Computed values

- cesium lithium bromide CsLi2Br3 (Pbcn, orthorhombic): r2SCAN+rVV10 hole mass (along b) 0.74 m_e, hole mass (along c) 5.0 m_e
- LiPd (P-6m2): DFT-r2SCAN interband ε2 (3 eV) 9.4, interband ε2 (5 eV) 4.6
- Eu2GeS4 (P2_1/m, monoclinic): DFT-r2SCAN electron density of states mass 0.40 m_e, effective density of conduction states at 300 K 6.3e+18 per cm³, distance to the next conduction band of its spin 0.16 eV, distance to the conduction bottom of the other spin 0.34 eV, hole density of states mass 19 m_e, effective density of valence states at 300 K 2.1e+21 per cm³
- BiLa6As3Te2 (C2/m, monoclinic): r2SCAN+rVV10 (remark: metallic, and in good metals electrons carry most of the heat) bulk over shear modulus 1.76, longitudinal sound speed 4.16 km/s, transverse sound speed 2.36 km/s, mean sound speed 2.63 km/s, Debye temperature 247 K, minimum lattice thermal conductivity 0.49 W/(m K)